DFT results

At the r2SCAN-L level, orthorhombic Ag₃Au₃TaNbS₈ (space group C222) shows a conduction-band effective mass of 0.38 m_e.
According to WC, tetragonal ordered KLiS₀.₅Se₀.₅ (space group P4mm) has a conduction-band effective mass of 0.29 m_e.
According to PBEsol, monoclinic CsHgBrCl₂ (space group P2₁/m) has a conduction-band effective mass of 0.66 m_e.
At the r2SCAN level, KLaTi2O6 (space group C2/m) (remark: doubtful) shows a conduction-band effective mass of 1.64 m_e.
At the r2SCAN level, trigonal KSbS₂ (space group P-3m1) shows a conduction-band effective mass of 0.25 m_e.
At the GLLB-SC level, cubic antiperovskite K₃OBr shows a conduction-band effective mass of 0.48 m_e.
At the r2SCAN level, trigonal ordered PbHgSe₁.₅Te₀.₅ (space group P3m1) shows a conduction-band effective mass of 0.16 m_e.
At the r2SCAN level, monoclinic MgLa₂HfO₆ (space group C2/m) shows a conduction-band effective mass of 1.18 m_e.